Computed values

| Compound | Space group | System | Method | Electron affinity χ [eV] | measured |
|---|---|---|---|---|---|
| 14H-silicon carbide (10-11) | P3m1 | top layer Si (out of Si2C2), then SiC (out of Si3C3), C (out of SiC), Si (out of SiC), Si2C2 (out of Si3C3) and Si2C2, from the bulk band edges | HSE | 3.45 | SiC (4H, P63mc): electron affinity 3.1 eV |